Calculated properties

According to r²SCAN, YScCu2 (P4/mmm) has a worst-axis ρ_0λ of 11.6 ×10⁻¹⁶ Ω m².

At the r²SCAN level, In3Rh4Li (I4/mmm, tetragonal) shows a worst-axis ρ_0λ of 13.7 ×10⁻¹⁶ Ω m².